First-principles data

formula, case, method, remark, "local moment on the Sr atom (charge -1, in its PAW sphere) [μB]"
4H-SiC, "strontium replacing carbon, site 2a, first coordination shell 4 × Si, average site–Si distance 1.89 Å", r2SCAN, the spin is unsure, 0.21